Sn7S2Se2Te3 (R-3m), +2.4% biaxial strain in the (0001) plane | HSE | calculated bandgap energy 0.00 eV
pseudobrookite-type aluminum titanate, +1.2% biaxial strain in the (001) plane | HSE | calculated bandgap energy 4.65 eV